Simulation summary

DFT-PBEsol run on monoclinic AuIr2CoY2 (#12) finished: density of states within about 0.2 eV of the Fermi level = 0.945 states/eV per atom, spin polarisation near the Fermi level = -32.06 %, largest spin moment on one atom = 1.281 μB